Compound  Space group  System  Method  Remark  Work function [eV]
AlPd2Y3  P4/mmm, tetragonal  (101) slab, t_film = 9.9 Å  v2-sregTM  -  3.52
Ta3NbMo2  P4/mmm  (110) surface, 4.5 Å film  r2SCAN meta-GGA  -  4.53
GaNi2Y  R-3m, rhombohedral  (11-20) slab, t_film = 12.3 Å  r2SCAN-L  -  4.08
Al3Nb2Ru  P63/mmc, hexagonal  (10-10) slab, t_film = 13.4 Å  DFT (PBEsol)  -  4.10
Ru4GeSi3  P4/mmm  (110) surface, 10.4 Å film  r2SCAN meta-GGA  -  4.87
CuHfSc  I4mm, tetragonal  (110) slab, t_film = 4.4 Å  BLYP  -  2.51
Sb5Se8  F-43m, cubic  (001) slab, t_film = 17.5 Å  DFT (PBEsol)  doubtful: the cells may differ in a second way, such as a distortion that only some of them made, so their differences needn't come from the stated change  4.77
PtRh2  I4/mmm, tetragonal  (100) slab, t_film = 9.5 Å  r2SCAN+SOC  -  4.83
AlAuTi  P63/mmc, hexagonal  (11-20) slab, t_film = 4.4 Å  HSE06 hybrid DFT  -  4.68
AuTa3  P4/mmm, tetragonal  (110) slab, t_film = 4.8 Å  r2SCAN meta-GGA  -  4.50
BaZrIr  P4/nmm  (100) surface, 14.0 Å film  vdW-DF3-opt1  -  2.92
GeMn2Rh3  -  film, in (010) orientation,, slab thickness of about 13 Å, indexed in the ordered cell, Mn atoms nearest the surface replaced with Re  HSE06 hybrid DFT  doubtful: the result may owe much to the strain of another method's geometry  5.00